compound & case & functional & remark & result \\
\hline
hydroxylated anatase TiO2(001), with 4.7 terminal OH per nm² & surface O atom (bonded to Ti, and to Hf of the adsorbate; 0.2 Å below the adsorbate-free surface's top heavy atom) beside the adsorbed product of the step O-H* + HfCl4 → O-HfCl3* + HCl, coverage 0.78 per nm² & r²SCAN+rVV10 & the real surface's full reconstruction is left out; the product may have lower forms & O-Ti bond distance 1.77 Å; r(O_surf–Hf_ads) 1.95 Å \\
TiN(111), with a full layer of O in the places of the next N & surface O atom (bonded to 3 Ti; level with the surface's top heavy atom; one of 12 alike) & r²SCAN+rVV10 & an idealized termination & O-Ti bond distance 1.96 Å \\
α-cristobalite SiO2(101) with 4.9 single silanols per nm² & O atom (in Cl3H2HfO3Ti; bonded to Ti and Hf) of the adsorbed product of the step Hf-O-H* + TiCl4 → Hf-O-TiCl3* + HCl (earlier: HfCl4 binds at O-H and loses Cl as HCl, then H2O replaces the grafted group's Cl with OH, releasing HCl (three times)), coverage 0.61 per nm² & r²SCAN+rVV10 & the product may have lower forms & O-Ti bond distance 1.78 Å; O-Hf bond distance 2.00 Å; height h above the top non-H atom of the adsorbate-free slab 1.6 Å \\